Calculated properties

Formula, Space group, System, Theory, Remark, Result
Ti2Te3, R-3, "I_Te defect, 1 out of 18", r2SCAN+SOC, -, density of states within about 0.4 eV of the Fermi level 0.769 states/eV per atom
2H-niobium disulphide, -, "La_Nb defect, 1 out of 8", rVV10, -, density of states within about 0.4 eV of the Fermi level 0.638 states/eV per atom
Ti6Co2NiPd3, Cmmm, -, HSE12, -, density of states within about 0.4 eV of the Fermi level 0.584 states/eV per atom
TaNb2SiC4, P3m1, "B substituting for C (next to 3 Nb and 1 Si), 1 in 16", r2SCAN-L, -, density of states within about 0.4 eV of the Fermi level 0.378 states/eV per atom
2H-tantalum diselenide, -, "Mg_Ta defect, 1 out of 8", HSE06+D3(BJ), "doubtful: the cells may differ in a second way, such as a distortion that only some of them made, so their differences needn't come from the stated change", density of states within about 0.4 eV of the Fermi level 0.420 states/eV per atom
FrRhF6, R-3, "O substituting for F, 1 in 18", DFT (PBEsol), -, density of states within about 0.4 eV of the Fermi level 0.500 states/eV per atom; spin polarisation near the Fermi level -59.40 %; net spin moment of the cell 6.986 μB; largest spin moment on one atom 1.113 μB
A15 Nb3Au, -, "La_Nb defect, La doping level: 4.17%", r2SCAN+SOC, -, density of states within about 0.4 eV of the Fermi level 1.026 states/eV per atom
Ti5Al2C3 MAX phase, -, "Ru_Al defect, 1 out of 8", hybrid DFT (HSE06), -, density of states within about 0.4 eV of the Fermi level 0.344 states/eV per atom
FeAlGe, P42/mmc, "Ga substituting for Al, 12.5% Ga", DFT (PBEsol), -, density of states within about 0.4 eV of the Fermi level 0.679 states/eV per atom
CaLa2CoBi, P2/m, "Sr substituting for La, 1 in 12", HSE12s, -, density of states within about 0.4 eV of the Fermi level 0.492 states/eV per atom
Ta4Mo3, R3m, "W_Mo defect (next to 1 Mo and 7 Ta), 1 out of 12", v2-sregTM, -, density of states within about 0.4 eV of the Fermi level 0.844 states/eV per atom
CaCu2O3, Pmmn, "Au_Cu defect, 1 out of 16", DFT (PBEsol), "doubtful: the cells may differ in a second way, such as a distortion that only some of them made, so their differences needn't come from the stated change", density of states within about 0.4 eV of the Fermi level 0.261 states/eV per atom
Cu3SbTe4, Pmn21, -, DFT (LDA), -, density of states within about 0.4 eV of the Fermi level 0.439 states/eV per atom
BaPtN, P42/mmc, "Pb substituting for Pt, 1 in 8", SCAN, -, density of states within about 0.4 eV of the Fermi level 0.390 states/eV per atom
BaRhAl6, P4/mmm, -, r2SCAN+SOC, -, density of states within about 0.4 eV of the Fermi level 0.363 states/eV per atom
Ta4FeCo, I422, -, HISS, -, density of states within about 0.4 eV of the Fermi level 0.630 states/eV per atom
LaPt4In, F-43m, -, DFT (PBEsol), -, density of states within about 0.4 eV of the Fermi level 0.446 states/eV per atom
Zr4AlC2Sb, P-6m2, "neutral Zr_Sb defect, simulation box of 32 atoms", r2SCAN+D3(BJ)-ATM+SOC, -, density of states within about 0.4 eV of the Fermi level 0.475 states/eV per atom
NbMoSi2C4, P3m1, "P_Si defect (site 1 of 2), 1 out of 8", HSE03, -, density of states within about 0.4 eV of the Fermi level 0.344 states/eV per atom
TaCoAl2, P4/mmm, "neutral V_Al defect, simulation box of 32 atoms", MS1, -, density of states within about 0.4 eV of the Fermi level 0.392 states/eV per atom
NbMo8, I4/mmm, "neutral Nb_Mo defect (next to 8 Mo), simulation box of 27 atoms", DFT (r2SCAN), -, density of states within about 0.4 eV of the Fermi level 0.558 states/eV per atom
AuAg, P-6m2, "Cd_Au defect, Cd doping level: 12.5%", DFT (LDA), -, density of states within about 0.4 eV of the Fermi level 0.278 states/eV per atom
Nb3WMo4, P4/mmm, "Ta_Mo defect (8-fold site), Ta doping level: 6.25%", hybrid DFT (HSE06), -, density of states within about 0.4 eV of the Fermi level 0.497 states/eV per atom
V3PtN, Pm-3m, "H_N defect, 1 out of 7", HISS, "doubtful: the cells may differ in a second way, such as a distortion that only some of them made, so their differences needn't come from the stated change", density of states within about 0.4 eV of the Fermi level 0.384 states/eV per atom